Calculated properties

Q: What does r2SCAN+rVV10 give for Ba-doped tetragonal (P42/nmc) HfO2 with Ba on 3.12% of cation sites and compensating vacancies on 1.56% of O sites (film constrained in plane to the (111) net of the polar phase, biaxially strained by -3%, own lowest-energy orientation, alloy modeled by one Hf31BaO63 SQS) (remark: the tetragonal cell is distorted, and is tetragonal only on average)?
A: The ⟨Z*⟩ of Ba is 2.84 e, the ⟨Z*⟩ of Hf is 5.20 e and the ⟨Z*⟩ of O is -2.60 e.

Task: estimate the r2SCAN+rVV10 result for antipolar Pbca Hf0.5Zr0.5O2 co-doped with 3.12% Gd and 3.12% Ga on the cation sublattice and charge-compensated by 1.56% vacancies on the O sublattice (zero stress, one Hf15Zr15GdGaO63 special quasirandom structure (SQS)).
Answer: mean Gd charge state from Bader partitioning, positive for electron loss 2.21 e, mean Hf charge state from Bader partitioning, positive for electron loss 2.73 e, mean Zr charge state from Bader partitioning, positive for electron loss 2.68 e, mean Ga charge state from Bader partitioning, positive for electron loss 2.00 e and mean O charge state from Bader partitioning, positive for electron loss -1.35 e